Calculations on PtFeBa2O6 (No. 225) with r2SCAN yield a magnetization M of 0.6 Bohr magnetons per atom.

With SevenNet-l3i5 (machine-learned potential), we obtain for Ni7PdPtFe3 (No. 47) (+1.8% shear strain between [010] and [001]) a strain energy Es of 1.207 meV per atom and a τ of 1.808 GPa.

Calculations on C4H10N12O8 (No. 15) (at 1.5 GPa) with r2SCAN+D3(BJ) yield a longest O–X distance (X = first-shell neighbor) of 1.461 Å and a volume change of -7.431 %.

Calculations on Cu2AlInO4 (R-3m) with optB88-vdW yield an electron effective mass m* of 0.60 m_0.

With mBEEF, we obtain for Sc4SeS2 (R-3m) a computed bandgap energy of 0.0 eV.

With EAM (force field), we obtain for Ni2Cu3Ag3Al2 (Pm) a V/N of 15 Å3/atom.

Calculations on CIN (No. 59) with LDA (remark: doubtful: it includes the strain energy of another functional's geometry) yield a formation energy from the elements of 0.5 eV per atom. In the lab, CIN (R3m) shows a formation enthalpy of 166.2 kJ/mol (298 K).

With PBEsol, we obtain for YPo (No. 194) an incompressibility of 58 GPa.